First-principles data

Al1 N1 (space group P6<sub>3</sub>/mmc) was studied in DFT-PBE, where its lowest optical phonon at the zone centre (negative if imaginary) equals 183.1 cm⁻¹, its mean electronic relative permittivity equals 5.325, its long-wavelength refractive index (mean over directions) equals 2.308 and its birefringence (extraordinary less ordinary index) equals 0.041. When Al1 N1 (P63mc) is measured, the electronic permittivity is 4.6 and the refractive index is 2.15 (infrared).
Within DFT-PBE, As4 B1 Ga3 (space group R3m) is found to have a volume of 21.3 Å³ per atom.